Q: What does HSE06 hybrid DFT give for CuRhSnS4 [P4122] (temperature: 300)?
A: The lattice thermal conductivity along the most conductive direction at 300 K from the Boltzmann transport equation with HSE06 is 6.24 W/(m·K), the mean lattice contribution to the thermal conductivity at 300 K with all elements monoisotopic (Boltzmann equation, HSE06) is 6.07 W/(m·K), the τ_4ph⁻¹/τ_tot⁻¹ for heat-carrying phonons at T = 300 K (HSE06, Boltzmann equation) is 6.7 %, the Λ50 at 300 K (phonon BTE, HSE06) is 111.1 nm, the κL along a at 300 K (HSE06, BTE) is 5.91 W/(m·K) and the lattice thermal conductivity along the b axis at 300 K from the Boltzmann transport equation with HSE06 is 5.91 W/(m·K).

Q: What does Boltzmann equation in r2SCAN+U give for Ni3V2O8 [Cmce] (remark: without scattering by spins)?
A: The κL,max/κL,min at 300 K from the r²SCAN+U phonon BTE is 1.32, the smallest principal value of the lattice thermal conductivity tensor at 300 K from the Boltzmann transport equation with r²SCAN+U is 10.59 W/(m·K) and the average lattice thermal conductivity at 300 K (r2SCAN+U) is 12.49 W/(m·K).